Calculated properties

When Ru(CH3C(O)CHC(CH2)O)(acac)(CO)2 adsorbed on Ru(10-15) (acac: acetylacetonate) is calculated with optB88-vdW//rev-vdW-DF2 (remark: the same calculation in rev-vdW-DF2 missed its lab check), the formation energy (against Ru(s), CH4(g), H2O(g) and H2(g)) is 9.13 eV.

When IrI2 adsorbed on Al/Ir-terminated IrAl(110) is calculated with rev-vdW-DF2 (remark: this method missed its lab check), the formation energy (against Ir(s), HI(g) and H2(g)) is -2.51 eV.

When NH2⁻ formation from Rh(NH2)(OAc)2 by gas-phase DEA with loss of neutral Rh(OAc)2 is calculated with PBE0-D3(BJ)//ωB97X-D3(BJ) (remark: not checked against measurements), the thermochemical threshold energy at 0 K is 1.27 eV.

We ran DFT (LDA) on a 4-layer stack of H-MoTe2 in AbA BcB CaC AcA stacking (atomic planes listed from the bottom, A/B/C for anions and a/b/c for cations) (remark: not checked against measurements) and found that its spacing between the facing atomic planes of layers 1 and 2 (from the bottom) is 3.332 Å, its spacing between the facing atomic planes of layers 2 and 3 (from the bottom) is 3.340 Å and its spacing between the facing atomic planes of layers 3 and 4 (from the bottom) is 3.282 Å.

We ran HSE06-D3(BJ)//r2SCAN+rVV10 on the reaction O-ZnEt* + H2O → O-Zn(OH)* + C2H6 (co-reactant's ligand exchange; following O-H* + ZnEt2 → O-ZnEt* + C2H6; the grafted Zn is bonded to two O of the surface) on amorphous InGaZnO4 with 6.9 OH per nm² (1.16 nm² cell) (remark: r2SCAN+rVV10 missed its lab check on barriers; one patch of a glass that a learned potential made; the barrier may be largely the molecule's release from another site) and found that its activation barrier (from the adsorbed state) is 1.47 eV, its transition-state energy (relative to the separated reactants) is 0.57 eV and its reverse barrier (from the adsorbed products) is 1.08 eV.

We ran r2SCAN on HSE06 geometries on Au on the Si site in beta-trisilicon tetranitride (charge -2, spin 1/2, about C1 symmetry, nucleus: Si with 4 N at 1.65 to 1.75 Å, 3.17 Å from the atom with the most spin) and found that its net spin on the atom (in its Voronoi cell) is 0.006 electrons.

When Ru_Ta at the 1/2⟨111⟩ screw dislocation in Ta (elemental tantalum) (Im-3m) (dislocation with b = 1/2⟨111⟩ lying along ⟨111⟩, defect–image distance 8.5 Å along the line) is calculated with DFT-PBEsol, the distance from Ru to its nearest atom (at the core) is 2.72 Å, the Löwdin charge of Ru (at the core) is 0.19 e, the distance of its best site from the core's centre is 5.8 Å and the excess Voronoi volume of its best site in the clean core is -0.3 %.

When SiH3(NEt2) adsorbed on fluorinated α-Al2O3(0001), with 15.3 bridging F per nm² (coverage 0.73 per nm², intact) is calculated with r2SCAN+rVV10, the shortest nonbonded distance from adsorbate H to surface F is 2.55 Å and the largest change in Si-N bond length on adsorption is 0.011 Å.

We ran r2SCAN+rVV10 on monoclinic ZrO2, space group P21/c, doped with silver (6.25% of cation sites) and containing 4.69% compensating oxygen vacancies (no applied stress, one SQS realization with cell contents Zr30Ag2O61) and found that its mean Bader charge of Ag is 0.63 e, its mean Bader charge of Zr is 2.67 e and its mean Bader charge of O is -1.34 e.

When the vapor-phase ligand metathesis of SiF4 with SiH2Cl2 giving SiClF3 and SiH2ClF is calculated with PBE0-D3(BJ)//ωB97X-D3(BJ) (remark: not checked against measurements), the activation enthalpy at 298 K (from separated reactants, singlet path) is 148.5 kJ/mol.

We ran ωB97M-V//ωB97X-D3(BJ) on the gas-phase dissociative ionization e⁻ + TiOI2 → TiI2 + O⁺ + 2 e⁻ (remark: not checked against measurements; unsure, as CCSD(T) disagrees) and found that its thermochemical threshold energy at 0 K is 19.93 eV.

When the gas-phase dissociative electron attachment e⁻ + Hf(OMe)4(NHMe2) → Hf(OMe)4⁻ + HNMe2 is calculated with ωB97M-V//ωB97X-D3(BJ) (remark: not checked against measurements), the thermochemical threshold energy at 0 K is 1.56 eV.

When thermal ALD of iridium films on Ir(111) from IrCl(CO)3, with CH3CH2OH as the second reactant (doses: 10 Pa for 2 s then 100 Pa for 10 s, with 5 s purges) is calculated with a mean-field microkinetic model on optB88-vdW//rev-vdW-DF2 (worse than guessing on published processes) (remark: this model missed its lab check; the model has no sink for the precursor's carbon, so any that stays limits growth; no growth of Ir; that may be false, as this functional puts deposition too far uphill), the net Ir growth per cycle (100 °C) is 0.00 atoms/nm².

We ran DFT (LDA) on polar orthorhombic (Pca21) ZrO2 with Sc on 6.25% of the cation sites and compensating vacancies on 1.56% of the O sites ((111) film at -3% biaxial strain, one quasi-random Zr30Sc2O63 cell, lowest unconstrained path found for polarization reversal in 32 formula units) (remark: not checked against measurements; the path passes a structure below both polar states) and found that its switching barrier is 3.3 meV per formula unit.

We ran RPBE//rev-vdW-DF2 on the Langmuir–Hinshelwood step acac(a) + N2H4(a) → Hacac(a) + NH2NH(a) over Rh(111) (Hacac: acetylacetone (enol), acac: acetylacetonate) (remark: not checked against measurements) and found that its reaction energy (each species adsorbed separately) is -0.22 eV.

We ran PBE0-D3(BJ)//ωB97X-D3(BJ) on the gas-phase dissociative electron attachment e⁻ + VO(OiPr) → V(OiPr)⁻ + O (remark: not checked against measurements) and found that its thermochemical threshold energy at 0 K is 5.61 eV.